Simulation summary

Q: What does DFT-r2SCAN give for the 13 non-hydroxyl O atoms (those within 4 Å of the defect) at interstitial H (charge -1; as a hydroxyl; nearest metals Ga at 2.3 Å, Ga at 2.5 Å, Ga at 2.5 Å, Ga at 2.9 Å and In at 3.3 Å) in a-InGaZnO (In:Ga:Zn = 1:4:1) (remark: not checked against measurements; a learned potential made the glass; metals trap two of the electrons, and in HSE06 such forms are almost never as stable as charge +1; includes a lasting rearrangement of the glass; without the cell's charged background, about 0.2 eV higher per unit of positive charge)?
A: The initial-state ⟨EB(defect) − EB(no defect)⟩ for the O 1s level of the same atoms is 0.05 eV.

Q: What does DFT-r2SCAN give for the 102 O atoms in amorphous Ga-Zn oxide (Ga:Zn = 5:1) (defect-free, quenched sample 3) (remark: not checked against measurements; a learned potential made the glass)?
A: The average initial-state O 1s binding energy shift of the 3 atoms coordinated by 2 Ga, relative to the average over all O atoms is -0.47 eV, the average initial-state chemical shift in O 1s binding energy for the 32 atoms coordinated to 2 Ga and 1 Zn, with respect to the mean over all oxygen atoms is -0.11 eV, the average initial-state chemical shift in O 1s binding energy for the 5 atoms coordinated to 2 Ga and 2 Zn, with respect to the mean over all oxygen atoms is -0.09 eV, the average initial-state O 1s binding energy shift of the 50 atoms coordinated by 3 Ga, relative to the average over all O atoms is 0.11 eV and the average initial-state chemical shift in O 1s binding energy for the 8 atoms coordinated to 3 Ga and 1 Zn, with respect to the mean over all oxygen atoms is 0.19 eV.